Crystal  Symmetry  Method  Result
potassium silver magnesium fluoride (KAg₃Mg₄F₁₂)  Im-3, #204  r²SCAN  C11 146 GPa; C12 62.9 GPa; C44 42.2 GPa
thallium barium uranium sulfide (Tl₃Ba₂US₆)  C2/m, #12  r2SCAN+rVV10  C44 16.9 GPa; C55 22.7 GPa; C66 17.9 GPa; C15 -6.1 GPa; C25 7.0 GPa; C35 1.1 GPa
BaSi₆ON₈  Imm2, #44  r²SCAN  C11 291 GPa; C12 132 GPa; C13 74.1 GPa; C22 409 GPa; C23 82.3 GPa; C33 362 GPa
Zr2CoSn2  C2/m  r²SCAN  C44 86.8 GPa; C55 50.6 GPa; C66 58.0 GPa; C15 0.9 GPa; C25 6.1 GPa; C35 3.9 GPa
sodium lead oxide (Na₆PbO₅)  I4mm, #107  r²SCAN  C11 119 GPa; C12 53.6 GPa; C13 41.9 GPa; C33 102 GPa; C44 34.3 GPa; C66 47.9 GPa
Ca2ScPt7P3  I-4m2  r²SCAN  C11 237 GPa; C12 119 GPa; C13 124 GPa; C33 251 GPa; C44 64.1 GPa; C66 52.9 GPa
AgAsS₂  C2/c, #15  r²SCAN  C11 52.7 GPa; C12 20.6 GPa; C13 23.8 GPa; C22 27.8 GPa; C23 11.8 GPa; C33 36.9 GPa
NbVAu intermetallic  P-1, #2  r²SCAN  C24 7.3 GPa; C25 -3.6 GPa; C26 -6.5 GPa; C34 0.0 GPa; C35 0.8 GPa; C36 7.8 GPa
Ti₃SeCl₇  P3, #143  r2SCAN+U+rVV10  C15 -0.1 GPa
ordered Sn₀.₂₅Ge₀.₇₅S  Pm, #6  r2SCAN+rVV10  C11 39.9 GPa; C12 36.7 GPa; C13 10.8 GPa; C22 95.2 GPa; C23 16.2 GPa; C33 49.5 GPa
C₁₂H₁₀CoN₄O₆V₂  P-1, #2  r2SCAN+rVV10  C11 36.2 GPa; C12 18.8 GPa; C13 29.2 GPa; C22 55.2 GPa; C23 15.6 GPa; C33 76.4 GPa
C₄H₁₂Br₄CuN₂  C2/c, #15  r2SCAN+rVV10  C11 32.5 GPa; C12 17.1 GPa; C13 12.5 GPa; C22 19.4 GPa; C23 11.0 GPa; C33 23.6 GPa
tantalum vanadium oxide (TaVO₅)  P4/n, #85  r²SCAN  C11 156 GPa; C12 -37.7 GPa; C13 24.6 GPa; C33 149 GPa; C44 47.2 GPa; C66 49.9 GPa
titanium niobium telluride (TiNb₂Te₄)  C2/m, #12  r²SCAN  C11 123 GPa; C12 35.2 GPa; C13 31.1 GPa; C22 119 GPa; C23 45.9 GPa; C33 150 GPa
MgPd₈Ga₂ intermetallic  C2/m, #12  r²SCAN  C46 15.5 GPa
Pd6AgZn  P4/mmm  r²SCAN  C11 191 GPa; C12 148 GPa; C13 155 GPa; C33 193 GPa; C44 66.7 GPa; C66 55.4 GPa
Gd3InO6  Cmc21  r²SCAN  C11 233 GPa; C12 80.7 GPa; C13 88.0 GPa; C22 217 GPa; C23 72.9 GPa; C33 296 GPa
La₃NiSn₇ intermetallic  Amm2, #38  r²SCAN  C44 34.6 GPa; C55 31.0 GPa; C66 49.4 GPa
strontium antimonide (SrSb₃)  C2/m, #12  r2SCAN+rVV10  C46 0.7 GPa
WMo₂Al intermetallic  Ama2, #40  r²SCAN  C11 475 GPa; C12 133 GPa; C13 133 GPa; C22 416 GPa; C23 187 GPa; C33 417 GPa
CaRhIn₅ intermetallic  P4/mmm, #123  r²SCAN  C11 120 GPa; C12 32.7 GPa; C13 43.0 GPa; C33 102 GPa; C44 36.3 GPa; C66 29.9 GPa
magnesium zinc nickel fluoride (MgZnNiF₆)  P-31c, #163  r2SCAN+U  C11 184 GPa; C12 90.0 GPa; C13 85.5 GPa; C33 132 GPa; C44 64.1 GPa; C15 1.8 GPa
calcium cobalt copper germanide (Ca₂CoCu₃Ge₄)  P-4m2, #115  r²SCAN  C11 137 GPa; C12 45.6 GPa; C13 66.3 GPa; C33 139 GPa; C44 41.6 GPa; C66 44.0 GPa
calcium vanadium fluoride (CaVF₆)  P-1, #2  r2SCAN+U  C45 -0.7 GPa; C46 7.0 GPa; C56 -14.9 GPa